Calculated properties

An O atom (bonded to 2 Ga at 1.79 to 1.80 Å) in amorphous InGaZnO4 with a low mass density of 5.53 g cm⁻³ (defect-free, quenched sample 3) was studied in LAK on r²SCAN geometries (remark: such values missed their lab check; a learned potential made the glass), where its electric quadrupole coupling constant C_Q of the O-17 nucleus equals -5.92 MHz.

A Mg_Be center in wurtzite BeO in #186 (neutral, averaged over directions) was studied in HSE06 (partly with r²SCAN force constants) + T-matrix and Boltzmann transport (remark: the same calculation in r2SCAN missed its lab check), where its 300 K lattice thermal conductivity at a defect density of 1E17 cm-3 equals 382 W m⁻¹ K⁻¹, its lattice thermal conductivity (LTC) with 1 × 10^18 defects/cm^3 at T = 300 K equals 378 W m⁻¹ K⁻¹, its phonon contribution to the thermal conductivity at 300 K with 1 × 10¹⁹ defects per cm³ equals 345 W m⁻¹ K⁻¹, its κph (T = 300 K, N_def = 1 × 10²⁰ cm⁻³) equals 211 W m⁻¹ K⁻¹ and its kL (300 K, defect conc. 1e21 cm⁻³) equals 75.0 W m⁻¹ K⁻¹.

Within ωB97M-V//PBE0-D3(BJ), the gas-phase reaction SbF3 + H2O → SbF2(OH) + HF (remark: not checked against measurements; the saddle lies below the separated products; the barrier from the reactants' complex may be much higher) is found to have a Δ‡H (one step, 298 K, from separated reactants) of 26.4 kJ/mol, a one-step Gibbs free energy barrier at 298 K and 1 bar relative to the separated reactants of 69 kJ/mol, a one-step Gibbs free energy barrier at 500 K and 1 bar relative to the separated reactants of 99 kJ/mol and a one-step Gibbs free energy barrier at 700 K and 1 bar relative to the separated reactants of 129 kJ/mol.

Within HSE06, Lu-doped polar orthorhombic ZrO2 (Pca2₁) with Lu on 18.8% of cation sites and charge-compensating vacancies on 4.69% of O sites (stress-free, one quasi-random Zr26Lu6O61 cell, single domain, axis 1 the long one and 3 along the polarization as counted from fluorite) (remark: not checked against measurements; the polar phase is strongly distorted) is found to have an elastic stiffness coefficient c11 (Voigt notation) of 303 GPa, an elastic stiffness coefficient c22 (Voigt notation) of 394 GPa, an elastic stiffness coefficient c33 (Voigt notation) of 372 GPa, an elastic stiffness coefficient c23 (Voigt notation) of 126 GPa, an elastic stiffness coefficient c13 (Voigt notation) of 77 GPa and an elastic stiffness coefficient c12 (Voigt notation) of 120 GPa.

[Zn(C3H4N2)2(H2O)4]2+ in water (octahedral, singlet, ligand bound by 2 ring N, protonated at ring N ×2; ligand, in any protonation state: imidazole) was studied in ωB97M-V/SMD//B3LYP-D4 with no outer waters, where its Zn partial atomic charge (IAO) equals 1.55 e, its mean intrinsic atomic orbital charge per imidazole ligand equals 0.11 e, its average H2O ligand charge (IAO) equals 0.06 e and its most positive H atomic charge (IAO) equals 0.430 e.

Within r²SCAN+rVV10, the reaction O-H* + Cu(acac)2 → O-Cu(acac)* + Hacac (first ligand exchange) on silanol-terminated SiO2(101) in the α-cristobalite structure, αOH = 4.9 OH/nm² (single silanols only) (1.63 nm² cell) (remark: this method missed its lab check on barriers) is found to have a surface reaction barrier from the adsorbed reactant, E_act of 0.39 eV, an ETS − E(separated reactants) of -1.04 eV, a reverse barrier from the adsorbed products of 0.07 eV and an overall energy barrier including desorption (largest rise from any state to a later one) of 1.59 eV.

A Zn atom (bonded to 4 O; 2.92 Å from the defect) at interstitial H (charge -1; as a hydroxyl; nearest metals Zn at 2.5 Å, Ga at 2.6 Å, Zn at 2.6 Å, Zn at 2.6 Å and In at 2.7 Å) in amorphous multicomponent oxide with In, Ga and Zn cations in a mole ratio of 3:1:2 was studied in LAK on r²SCAN geometries (remark: such values missed their lab check; a learned potential made the glass; it may ionize in a larger cell; metals trap two of the electrons, and in HSE06 such forms are almost never as stable as charge +1; includes a lasting rearrangement of the glass), where its C_Q(⁶⁷Zn) equals 28.1 MHz.

Within r²SCAN on PBEsol geometries, antisite disorder in Al3Ni5 in #65 (long-range order parameter 0.76, where 1 is ordered and 0 random) (remark: a cell changed shape, which a film might not allow) is found to have an estimated relative weight of Al states in the Fermi-level PDOS of 4 % and an estimated relative weight of Ni states in the Fermi-level PDOS of 96 %.

Within binary-encounter-Bethe (BEB) theory on Hartree-Fock orbitals with an ωB97M-V threshold, gaseous MgS (name: magnesium monosulfide) (remark: not checked against measurements) is found to have a total cross section for ionization by electron impact at 8 eV of 0.231 Å², a total cross section for ionization by electron impact at 10 eV of 1.98 Å², a total cross section for ionization by electron impact at 12 eV of 3.81 Å², a total cross section for ionization by electron impact at 15 eV of 5.90 Å², a total cross section for ionization by electron impact at 20 eV of 8.02 Å² and a total cross section for ionization by electron impact at 30 eV of 9.86 Å².

α-In2Se3-like monolayer Ga2Se3 (at +2% biaxial strain, relaxed from a polar start, fourfold metal below and sixfold above) was studied in LDA (remark: not checked against measurements), where its a-axis lattice constant equals 3.810 Å, its thickness t between the top and bottom planes of atoms equals 6.18 Å, its height of the middle anion above the metals' mean equals 0.385 Å, its 2D polarization Pz (+z upward, normal to the layers) equals -10.29 pC/m, its electrostatic potential difference (top vacuum minus bottom vacuum) equals -1.163 V and its mean in-plane 2D stress (positive if tensile) equals 2.42 N/m.

Within DD-r²SCAN, a Mo_Hf center in baddeleyite-type HfO2 (net spin 1 μB at charge -3 and 0 μB at charge -4, in a metastable form at charge -3) (remark: one charge is never the lowest (negative U); such values missed their lab check) is found to have a vertical electron photoionization energy of the defect in charge state -4 of 1.40 eV.

Within r²SCAN, a single Cu impurity in carbon-doped silicon oxide (SiCOH) with 25% CH2 bridging (charge -1, mean over cells' lowest sites) (remark: this method missed its lab check; the glass is a bond-switching model) is found to have a separation of the copper atom from its closest neighbor of 1.50 Å.

Within harmonic transition-state theory on r²SCAN+rVV10//rev-vdW-DF2, the elementary step SiBrN(CH3)2* + * → SiN(CH3)2* + Br* on tetragonal MoSi2(112) with Si termination (remark: the same calculation in rev-vdW-DF2 missed its lab check on barriers) is found to have a lg(k_fwd/s⁻¹) at 200 °C of 8.6, a lg(k_fwd/s⁻¹) at 300 °C of 9.3, a lg(k_fwd/s⁻¹) at 400 °C of 9.7 and a log10(k_rev/s⁻¹) at 300 °C, per site at unit coverages of 8.7.

the reaction MoCp(CO)2(NO)* → MoCp(CO)(NO)* + CO* on Mo(111) was studied in rev-vdW-DF2 (remark: this method missed its lab check; it probably has a faster way to split), where its forward barrier Ea,fwd, referenced to the adsorbed reactant equals 0.13 eV and its TS energy vs. gas-phase reactant equals -5.36 eV.

Sn in place of one Si atom 3.0 Å below the Co/Si-terminated CoSi(100) surface was studied in BEEF-vdW on rescaled rev-vdW-DF2 geometries (remark: the same calculation in rev-vdW-DF2 missed its lab check on pure metals), where its energy change on moving the impurity to this site from an equivalent site 4.4 Å below the surface equals -0.10 eV.

The reaction Br* + H* → HBr(g) (recombinative desorption) at neighbouring atoms of two dimers in one row (Ge-Br and Ge-H) on H-terminated Ge(001)-(2×1) except at the reaction site (2.56 nm² cell) was studied in RPBE//r²SCAN+rVV10 (remark: r2SCAN+rVV10 missed its lab check on barriers; no saddle was found), where its activation energy equals 1.81 eV.